compound & functional & remark & result \\
\hline
Pnma ZrPtGe(001) on C2/c YNbO4(22-1) & r2SCAN+rVV10 & this method failed a lab check: work of separation & ideal work of separation 1.73 J m⁻² \\
WN(0001) (P$\bar{6}$m2) on top of GdTaO$_{4}$(001) (P2/c) & r2SCAN+rVV10 & this method failed a lab check: work of separation & ideal work of separation 2.31 J m⁻² \\
P63mc CdSe(0001)A on P63/mmc WSe2(0001) & r2SCAN+rVV10 & - & ideal work of separation 0.323 J m⁻²; minimum interfacial distance 3.35 angstrom; interfacial dipole shift 0.335 eV \\
TiS$_{2}$(0001) (P$\bar{3}$m1) on top of BaSiO$_{3}$(001) (P2$_{1}$2$_{1}$2$_{1}$) & r2SCAN+rVV10 & - & ideal work of separation 0.333 J m⁻²; minimum interfacial distance 2.90 angstrom; interfacial dipole shift 0.802 eV \\
Gd$_{2}$O$_{3}$(110) (Ia$\bar{3}$) on top of Cs$_{2}$TeCl$_{6}$(110) (Fm$\bar{3}$m) & r2SCAN+rVV10 & - & ideal work of separation 0.312 J m⁻²; minimum interfacial distance 2.79 angstrom; interfacial dipole shift -0.706 eV \\
Lu$_{2}$Sn$_{2}$O$_{7}$(110) (Fd$\bar{3}$m) on top of PbS(110) (Fm$\bar{3}$m) & r2SCAN+rVV10 & - & ideal work of separation 0.604 J m⁻²; minimum interfacial distance 2.32 angstrom; interfacial dipole shift 0.0847 eV \\
MgAg(100) (Pm$\bar{3}$m) on top of Cu$_{2}$WS$_{4}$(001) (I$\bar{4}$2m) & r2SCAN+rVV10 & this method failed a lab check: work of separation & ideal work of separation 0.734 J m⁻² \\
Ra(110) (Im$\bar{3}$m) on top of ScPt(110) (Pm$\bar{3}$m) & r2SCAN+rVV10 & - & ideal work of separation 1.33 J m⁻²; minimum interfacial distance 3.11 angstrom; contact potential across the interface -1.36 eV \\
Bi(0001) on a Ti$_{2}$N(101) substrate & r2SCAN+rVV10 & - & ideal work of separation 1.80 J m⁻²; equilibrium wetting angle θ$_{eq}$ 0 °; interface distance d$_{int}$ 1.71 angstrom \\
R-3m KBiS2(11-20) on P63mc CdSe(10-10) & r2SCAN+rVV10 & - & ideal work of separation 0.458 J m⁻²; minimum interfacial distance 2.56 angstrom; interfacial dipole shift -1.49 eV \\
Pr$_{2}$O$_{2}$Te(103) (I4/mmm) on top of RbLuSe$_{2}$(10$\bar{1}$4) (R$\bar{3}$m) & r2SCAN+rVV10 & - & ideal work of separation 1.27 J m⁻²; minimum interfacial distance 2.13 angstrom; interfacial dipole shift 0.223 eV \\
Y(0001) on a Ti$_{2}$N(110) substrate & r2SCAN+rVV10 & - & ideal work of separation 2.64 J m⁻²; adhesion work (no more than twice the surface energy of the metal) 2.42 J m⁻²; equilibrium wetting angle θ$_{eq}$ 0 °; interface distance d$_{int}$ 1.99 angstrom \\